zincblende AlP (F-43m), O at the P position, charge +1, O relaxed off the site
functional: r2SCAN meta-GGA
distance of the oxygen atom from its nominal lattice position: 0.51 angstrom

3C-GaP, O at the P position, charge -1
functional: r2SCAN meta-GGA
distance of the oxygen atom from its nominal lattice position: 0.00 angstrom

diamond-cubic Ge, O at a substitutional site, neutral, O relaxed off the site
functional: r2SCAN meta-GGA
distance of the oxygen atom from its nominal lattice position: 0.98 angstrom

zincblende InAs, O at the As position, charge +1
functional: r2SCAN meta-GGA
distance of the oxygen atom from its nominal lattice position: 0.40 angstrom

zincblende AlAs (F-43m), O at the As position, charge +1, O relaxed off the site
functional: r2SCAN meta-GGA
distance of the oxygen atom from its nominal lattice position: 0.58 angstrom

wurtzite GaN, O at the N position, charge +1
functional: r2SCAN meta-GGA
distance of the oxygen atom from its nominal lattice position: 0.00 angstrom

diamond (C), O at a substitutional site, charge -2
functional: r2SCAN meta-GGA
distance of the oxygen atom from its nominal lattice position: 0.44 angstrom